crystal & case & method & remark & thermodynamically stable charge state with E$_{F}$ at the valence band maximum of amorphous InGaZnO$_{4}$ [e] & q(E$_{F}$ = E$_{CBM}$), a-InGaZnO$_{4}$ [e] \\
\hline
missing O atom with N added, near the boundary of amorphous SiO$_{2}$ on amorphous InGaZnO$_{4}$ (model 2) & 6.6 Å into the a-InGaZnO$_{4}$ from interface 1 & HSE06 & one site in one model; shallow levels aren't counted; includes a wider rearrangement of the stack & 4 & -1 \\